Calculated properties

| compound | space group | system | theory | remark | result |
|---|---|---|---|---|---|
| Fe₄Pd₃Pt₂ | Imm2 | - | HISS | doubtful: the cells may differ in a second way, such as a distortion that only some of them made, so their differences needn't come from the stated change | total magnetic moment per atom 1.65 μ_B/atom |
| Fr₂Ga₃ | Fmmm | Zn_Ga (5-fold site), 1 out of 18 | r²SCAN+D3(BJ)+SOC | doubtful: it includes the strain energy of another functional's geometry | energy of substitution 0.40 eV |
| MgCd2HgSe4 | I-42m | - | r2SCAN | - | length of lattice vector a 6.091 Å; lattice parameter c 12.22 Å |
| Co₂InNb₂ | P4/mbm | (100) slab, 10.5 Å thin film | MS0 | - | calculated band gap 0.00 eV |
| Mg2Zn3STe4 | R3m | - | PET-OMat-S+D3(BJ) (machine-learned potential) | without LO-TO splitting | highest phonon wavenumber at q = 0 (without LO–TO splitting) 365 cm-1 |
| AuGaZr₄ | P4/mcc | - | HSE06 | doubtful: it includes the strain energy of another functional's geometry | heat of formation -0.42 eV atom⁻¹ |
| Hg₂Se₃TeZn₂ | P4̄m2 | Zn_Se⁰ (next to 4 Zn), supercell size: 32 atoms | HSE06 | - | calculated gap between the highest occupied and lowest unoccupied levels 0.000 eV |
| Nb₃PdS₆ | R3̄ | - | PET-OMAD-S (machine-learned potential) | - | lowest Γ-point phonon frequency excluding acoustic modes (imaginary reported as negative) -47.69 cm-1 |
| IrTi₄Zr | C2/m | (100) slab, 8.1 Å thin film | r2SCAN | - | average distance from each atom to its closest neighbor 2.458 Å; extent of the slab's atomic coordinates along the surface normal 6.832 Å; shortest interatomic distance 2.104 Å |
| C₂MnO₆ | R3̄ | freestanding sheet, 1 monolayer | rVV10 | - | total magnetic moment per atom 0.33 μ_B/atom |
| AsAu₂Ca₂Sb | P3m1 | V_Sb⁰, supercell size: 24 atoms | r2SCAN | doubtful | average DOS within approximately ±0.4 eV of the Fermi level 0.114 states/eV per atom |
| Cu₅Rh | Cmmm | - | r²SCAN+SOC | - | average DOS within approximately ±0.4 eV of the Fermi level 0.513 states/eV per atom |